Simulation summary

With GGA-PBEsol, we obtain for diffusion of the N self-interstitial along the Σ9 (221)[1-10] symmetric tilt grain boundary in rock-salt TiN (remark: not checked against measurements) a segregation energy referenced to the identical defect in bulk TiN (negative values favor segregation) of -4.98 eV.